Calculated properties

a-InGaZnO4 (cooling rate 3 K/ps), O atom (bonded to 1 In and 2 Ga; 3.45 Å from the defect) at interstitial H (charge +1; as a hydroxyl; nearest metals In at 2.6 Å, In at 2.6 Å, In at 2.6 Å, Zn at 2.7 Å and Zn at 3.0 Å) | DFT-r2SCAN (remark: such values missed their lab check; a learned potential made the glass) | quadrupole coupling C_Q of ¹⁷O 4.18 MHz | field-gradient asymmetry η 0.33
beta-silicon nitride, silicon-site silver (Ag_Si), charge -2, spin 1/2, about Cs symmetry, nucleus: Si with 4 N at 1.67 to 1.74 Å, 3.06 Å from the atom with the most spin | PBEsol on HSE06 geometries | net spin on the atom (in its Voronoi cell) 0.011 electrons
S on Si's site with added H near the interface of pseudomorphic Si0.75Ge0.25 on Si(001), Si0.75Ge0.25 side of interface 1, d = 3.3 Å | DFT-r2SCAN (remark: one site in one model; not checked against measurements) | binding energy (positive if bound) relative to interstitial H 8.3 Å into the Si0.75Ge0.25 (Fermi level at the VBM of Si0.75Ge0.25) 1.49 eV | binding energy (positive if bound) relative to interstitial H 8.3 Å into the Si0.75Ge0.25 (Fermi level at mid-gap of Si0.75Ge0.25) 1.70 eV | binding energy (positive if bound) relative to interstitial H 8.3 Å into the Si0.75Ge0.25 (Fermi level at the CBM of Si0.75Ge0.25) 1.31 eV
the reaction Ru(dmbd)(CO)3(g) + 12 H2O(g) → Ru(s) + 6 CO2(g) + 3 CO(g) + 17 H2(g), dmbd: 2,3-dimethylbutadiene | ωB97M-V with measured sublimation enthalpies (remark: this method missed its lab check) | reaction enthalpy at 298 K 6.90 eV
GeO2 in the amorphous state, reaction Ge-O + HBr → Ge-Br + H-O of one molecule with one Ge-O bond, transition state for one 1.74 Å Ge–O bond chosen for a low TS energy, attacked Ge bonded to 4 O, leaving O bonded to 2 Ge with a bond angle of 131° | r²SCAN+rVV10 (remark: a learned potential made the glass; the attacked bond doesn't fully break; a higher saddle may lie on the way) | distance from the attacked Ge to the leaving O 1.80 Å | distance from the attacked Ge to the molecule's Br 3.25 Å | distance from the molecule's Br to the transferred H 1.69 Å | distance from the leaving O to the transferred H 1.22 Å
antipolar orthorhombic (Pbca) Hf0.5Zr0.5O2 doped with 12.5 cat.% Eu, charge-compensated by oxygen vacancies on 3.12% of the O sites, σ = 0, single SQS configuration, Hf14Zr14Eu4O62 | DFT-r2SCAN (remark: not checked against measurements) | shortest edge of the pseudocubic cell 5.089 Å | middle edge of the pseudocubic cell 5.153 Å | longest edge of the pseudocubic cell 5.283 Å
6-layer stack of BN in Ab Bc Ca Ab Bc Ab stacking, stacking sequence read from the bottom up, capital letters denote anions | r²SCAN+rVV10 (remark: not checked against measurements) | mean electrostatic potential at layer 5's atoms minus layer 4's (from the bottom) 118.1 mV | electron transfer upward from layer 4 to layer 5 -3.22 ×10¹² cm⁻² | mean electrostatic potential at layer 6's atoms minus layer 5's (from the bottom) -139.1 mV | electron transfer upward from layer 5 to layer 6 3.29 ×10¹² cm⁻²
HfZrO4 in Pc, Sr on Hf's site, polar orthorhombic phase, Hf and Zr in alternate (001) planes, charge -1, spin 1/2, about C1 symmetry, nucleus: O with 1 Hf at 2.08 Å, 1 O at 2.08 Å, 1 Zr at 2.10 Å and 1 Sr at 2.34 Å, with the most spin | DD-PBE0 on HSE06 geometries (remark: this charge is never the stable one) | isotropic ¹⁷O hyperfine coupling a -50.4 MHz | axial ¹⁷O hyperfine coupling b (A∥ = a + 2b) -94.7 MHz | quadrupole coupling eQVzz/h of ¹⁷O -9.76 MHz | net spin on the atom (in its Voronoi cell) 0.586 electrons
clean GaAs(110), etch step *GaF2 + HF(g) → *GaF2-F + H (on 1 As), where F is shared with Ga (HF splitting its H-F bond; once the site has reacted with 2 HF), in-plane cell area of 1.35 nm² | r²SCAN+rVV10 | length of the new Ga-F bond in the product 1.94 Å
H adsorbed on clean Nb(110), coverage 1.1 nm⁻², cell area 0.92 nm² | r²SCAN+rVV10 (remark: this method missed its lab check on level shifts) | work function 4.66 eV | change in work function from the unmodified surface -0.03 eV
methyl-terminated OSG (SiCOH) with Me/Si ≈ 0.33 (Si30C10O55H30 cell), reaction Si-CH3 + H2S → Si-SH + CH4 of one molecule with one Si-CH3 bond, at one 1.84 Å Si–C linkage selected for a low-energy final state, target Si bonded to 3 O and 1 C, leaving C to 3 H and 1 Si, with Si–C–X angles of 110°, 111° and 112° | PBE0-D3(BJ) on r²SCAN+rVV10 geometries (remark: barely checked against measurements; the glass is a bond-switching model; probably about 0.2 eV too low, to judge by coupled cluster on molecules) | transition-state energy (relative to the free gas and the empty glass) 2.24 eV | activation barrier (from the molecule's lowest state beside the bond) 2.72 eV
protonolysis reaction ZrH3Cl(g) + H2(g) → ZrH4(g) + HCl(g) | ωB97M-V//ωB97X-D3(BJ) (remark: this method missed its lab check on transition metals' reaction enthalpies) | reaction enthalpy at 298 K 209.4 kJ/mol | Gibbs energy of reaction at 100 °C and 1 bar 206.2 kJ/mol | Gibbs energy of reaction at 200 °C and 1 bar 205.6 kJ/mol | Gibbs energy of reaction at 300 °C and 1 bar 205.2 kJ/mol | Gibbs energy of reaction at 400 °C and 1 bar 204.9 kJ/mol